DFT results

BaLaAu2Sn2 (P-3m1), (11-20) surface, 9.6 Å film by DFT-r2SCAN -> average distance from each atom to its closest neighbor 2.929 Å, separation of the film's two opposite outermost atomic planes 7.669 Å, shortest interatomic distance 2.688 Å
Ag3 Al1 Ca2 Sn4 (P-4m2) by DFT-r2SCAN -> DOS within ~0.4 eV of EF 0.207 states/eV per atom
Al2 Ba1 S4, (100) surface slab, slab thickness of about 8 Å, indexed in the ordered cell, S atoms nearest the surface replaced with Te by HISS -> ionization potential (IP) 6.7 eV
S3 Zr1 (P2_1/m), iron on the sulfur site (site 1 of 3), Fe doping level: 2.78% by r²SCAN+rVV10 -> cell length a 5.141 Å, unit-cell parameter b 3.642 Å, c-axis length 9.001 Å, average distance from the dopant atom to the nearest neighboring atom 2.247 Å, relative variation of the volume per atom -0.162 %
Mo9 Ta2 (P-1), hafnium on the tantalum site, 1/6 substitution by DFT-r2SCAN -> ΔE_sub 0.2 eV
Hg4 S1 Se1 Te6 Zn4 (P1) by DFT-PBEsol -> V/N 29 Å³/atom
Co5 Fe1 Pd2 (P3m1), (11-20) surface, 5.1 Å thick layer by DFT-PBEsol -> average distance from each atom to its closest neighbor 2.382 Å, separation of the film's two opposite outermost atomic planes 4.299 Å, shortest interatomic distance 2.311 Å
ordered Si0.5Ge0.25Sn0.25 (P1), antimony on the tin site (next to 4 Si), 1/8 substitution by DFT-HSE06 (remark: doubtful: it includes the strain energy of another functional's geometry) -> ΔE_sub 0.3 eV
Bi2 Pt1 Se1 (R-3m), (11-20) surface, 7.9 Å thick layer by DFT-r2SCAN -> γ_surf 0.6 J m-2
InSe2 (C2/m), sheet, 2 layers by DFT (LDA) -> ionization potential (IP) 5.5 eV
Ir3 Nb1 (Pm-3m), silver on the niobium site, Ag doping level: 25% by DFT-r2SCAN -> cell length a 3.905 Å, ⟨d⟩ from the doped site to its 12 NNs 2.781 Å, relative variation of the volume per atom 0.064 %
Na2MoWIn4F12 (I4/mmm) by DFT-r2SCAN (remark: doubtful: the cells may be in different spin or electronic states, so their differences needn't come from the stated change) -> D_calc 5.301 g cm⁻³, average distance from each atom to its closest neighbor 2.263 Å, cell length a 8.639 Å, c-axis length 8.504 Å, mean interatomic distance between molybdenum and its 6 nearest neighbouring atoms 2.066 Å, mean interatomic distance between tungsten and its 6 nearest neighbouring atoms 2.069 Å